{"compound": "triclinic Sn2SiGeO8", "space_group": "#1", "method": "mBJ", "remark": "doubtful", "mh* (harmonic average over directions) [m₀]": 3.711}
{"compound": "monoclinic Sb4Se3Te3", "space_group": "#6", "system": "two-dimensional (2D) nanosheet, 2 layers", "method": "PET-OMAD-S+D3(BJ) (machine-learned potential)", "energy of cleavage [J/m²]": 0.85}
{"compound": "monoclinic SbPO4", "space_group": "#11", "system": "(010) facet, 18.2 Å film", "method": "DFT (PBE)", "VBM depth below vacuum [eV]": 6.75}
{"compound": "delafossite CuInO2", "space_group": "#166", "system": "neutral O self-interstitial (O_i), 28-atom cell", "method": "DFT (PBEsol)", "cell spin magnetic moment [μB]": 2, "maximum local spin moment [μB]": 0.415}
{"compound": "GeC", "space_group": "R3m", "system": "neutral C vacancy (site 5 of 5), 30-atom cell", "method": "DFT (PBEsol)", "avg. 1NN radial relaxation around the defect (+ outward, − inward) [Å]": -0.070, "largest host-atom relaxation distance [Å]": 0.114}
{"compound": "rhombohedral MgZnSe2", "space_group": "#166", "system": "neutral missing Zn atom (VZn), 28-atom cell", "method": "DFT-LDA", "cell spin magnetic moment [μB]": 0.002, "maximum local spin moment [μB]": 0.000}
{"compound": "orthorhombic TiNiAl4", "space_group": "#38", "system": "(010) facet, 7.8 Å film", "method": "rSCAN", "density of states within about 0.2 eV of the Fermi energy [states/eV per atom]": 0.544}
{"compound": "trigonal Ag2CeAs2", "space_group": "#164", "method": "DFT (PBE)", "lattice parameter along the a axis [Å]": 4.350, "cell parameter along the c axis [Å]": 6.830, "crystallographic density Dx [g cm⁻³]": 7.502, "average nearest-neighbour interatomic distance [Å]": 2.745, "minimum interatomic distance [Å]": 2.693}
{"compound": "orthorhombic W3Mo", "space_group": "#65", "method": "r2SCAN meta-GGA", "density of states within about 0.2 eV of the Fermi energy [states/eV per atom]": 0.437}
{"compound": "orthorhombic GeSi5", "space_group": "#44", "system": "(100) facet, 7.8 Å film, hydrogen-capped", "method": "HSE06 hybrid DFT", "remark": "doubtful: the k-mesh, or the interpolation on it, may be too coarse", "calculated electronic band gap [eV]": 1.94}
{"compound": "monoclinic TiMnIr2Br12", "space_group": "#5", "method": "vdW-DF-cx", "mh* (harmonic average over directions) [m₀]": 1.472, "maximum local spin moment [μB]": 4.335, "mixing enthalpy with respect to C2/c TiIrBr6 and C2/c MnIrBr6 [meV per atom]": -32.91}
{"compound": "orthorhombic ScNbSi", "space_group": "#69", "system": "Al-on-Si substitution (AlSi), 8.33% Al", "method": "DFT (PBEsol)", "density of states within about 0.4 eV of the Fermi energy [states/eV per atom]": 0.665}